First-principles data

Task: estimate the HSE06 hybrid DFT result for Ca3MgCdO5 in P1.
Answer: calculated min. direct gap 4.51 eV

Q: What does HSE06+D3 give for PbI₂ (plumbous iodide) in P6₃/mmc, #194?
A: The calculated min. direct gap is 2.88 eV, the calculated band gap including spin-orbit coupling is 2.01 eV, the theoretical density is 6.41 g cm⁻³ and the formation energy with respect to competing phases is 83 meV per atom.
As measured, PbI2 (P-3m1) has a band gap of 2.4 eV (approximate) and a density of 6.2 g/cm³ (300 K).

Q: What does HSE06 hybrid DFT give for CaZn(NH₂)₂F₂ in Cmcm, #63?
A: The calculated min. direct gap is 5.18 eV, the theoretical density is 2.77 g cm⁻³ and the formation energy with respect to competing phases is 120 meV per atom.

Task: estimate the r2SCANh result for Mg₂AsN₃ in Cmc2₁, #36.
Answer: calculated min. direct gap 4.24 eV, calculated band gap including spin-orbit coupling 4.09 eV, theoretical density 3.86 g cm⁻³ and formation energy with respect to competing phases -145 meV per atom

Q: What does HSE06 hybrid DFT give for InGa₃Sb₂As₂ in P2₁, #4?
A: The calculated min. direct gap is 0.82 eV and the calculated band gap including spin-orbit coupling is 0.67 eV.

Q: What does HSE06 hybrid DFT give for Ba₂C₃ in C2/m, #12?
A: The calculated min. direct gap is 0.79 eV and the calculated band gap including spin-orbit coupling is 0.80 eV.

Q: What does HSE06 hybrid DFT give for PdSnF6 in R-3?
A: The calculated min. direct gap is 4.25 eV.

Q: What does HSE06 hybrid DFT give for AgVMoS₄ in Cmcm, #63?
A: The calculated min. direct gap is 0.95 eV.